DFT results

[rev-vdW-DF2] HF adsorbed on bare IrO2(110), coverage 0.83 per nm², reacted: split into F (on Ir) and H (on O), 1 F-H bond opened (remark: the thin slab distorts): shortest F-Ir bond length between adsorbate and surface = 1.95 Å
[r2SCAN+rVV10] CH₃F on Ir(111) bearing a (2×2) quarter layer of O at fcc sites, molecular adsorbate, areal density 0.98 nm⁻²: shortest F-Ir bond length between adsorbate and surface = 2.43 Å, largest change in carbon-fluorine bond length on adsorption = 0.034 Å, largest change in carbon-hydrogen bond length on adsorption = -0.003 Å